Computed values

formula  space group  case  functional  remark  result
Ta(NMe2)5 adsorbed on Si(111), with one CH3 on each top Si atom  -  molecular adsorption, coverage 0.87 nm⁻²  r2SCAN+rVV10  -  deformation energy of the surface 0.00 eV; deformation energy of the adsorbate 0.06 eV; interaction energy of the deformed adsorbate and surface -0.64 eV; nonlocal dispersion term of the adsorption energy -0.53 eV
NiAl  Pm-3m  free-standing 1.82 nm thick (110) film, 9 atomic layers, 300 K, current along [001]  PBEsol on rescaled r2SCAN geometries  not checked against measurements  ballistic conductance per width 23.6 G₀/nm; ballistic conductance per cross-sectional area 1.00 ×10¹⁵ S/m²; ratio to the bulk's ballistic conductance per area 1.01; ratio to the bulk's conductivity (at the same constant relaxation time) 0.852
C  Fd-3m  Cu on C's site, charge -1, spin 1, about C2v symmetry, nucleus: Cu with 8 C at 1.76 to 2.49 Å, part of the defect and with the most spin  HSE06  transition-metal guests' couplings missed their lab check; much of the isotropic part may be the PAW potential's error; the orbital term is left out, and may be large  isotropic ⁶³Cu hyperfine coupling a -111 MHz
alpha-quartz silicon(IV) oxide  -  B_{Si}-F_{O}, charge 0, C1 symmetry, local vibrational mode: the 2nd highest of 5  PBEsol at r2SCAN's lattice  its lab check passed, but had no case like this  harmonic wavenumber 1323 cm-1
reaction Ru(chd)(CO)3* → Ru(CO)3* + chd* on Ru(0001) precovered with 7.5 O per nm²  -  1.59 nm² cell, chd: 1,3-cyclohexadiene  harmonic transition-state theory on optB88-vdW//rev-vdW-DF2  the same calculation in rev-vdW-DF2 missed its lab check on clean surfaces' barriers; only an estimate, as no saddle converged; may be too fast, as any rise to the separated fragments isn't counted  log10 of the forward rate constant in s⁻¹ (200 °C) -7.2; log10 of the forward rate constant in s⁻¹ (300 °C) -3.1; log10 of the forward rate constant in s⁻¹ (400 °C) -0.1; log10 of the reaction probability per collision from the gas (300 °C, if the layer doesn't block it) -3.0
a-InGaZnO (In:Ga:Zn = 4:2:3)  -  Ga atom (bonded to 5 O; 3.45 Å from the defect) at an O vacancy holding two H (charge +2; as one H on metal and a hydroxyl; the missing O was bonded to 3 In; nearest metals In at 2.0 Å, In at 2.2 Å, In at 2.2 Å, Ga at 3.0 Å and Zn at 3.1 Å)  LAK on r2SCAN geometries  such values missed their lab check; a learned potential made the glass  quadrupole coupling C_Q of ⁷¹Ga -8.8 MHz
aqueous conversion of [Cd(H3SiO4)(H2O)5]⁺ (octahedral, singlet, ligand bound by 1 O, protonated at O ×3) to [Cd(H3SiO4)(H2O)6]⁺ (pentagonal bipyramidal, singlet, ligand bound by 1 O, protonated at O ×3)  -  balanced by liquid water; ligand, in any protonation state: silicate  ωB97M-V/SMD//B3LYP-D4 with no outer waters  not checked against measurements  standard Gibbs energy change at 25 °C 16.1 kJ/mol
4H-SiC(0001) with all other sites capped by H  -  reaction NH2* → NH* + H* (decomposition of an adsorbed fragment; the group's H moves to a surface Si atom that is two bonds from its site) at two neighbouring top atoms (Si-NH2 and bare Si), in-plane supercell area 0.98 nm²  r2SCAN+rVV10  -  Bader charge of the reacting Si atom at the transition state 2.64 e; Bader charge of the reacting N atom at the transition state -1.34 e; Bader charge of the reacting H atom at the transition state -0.35 e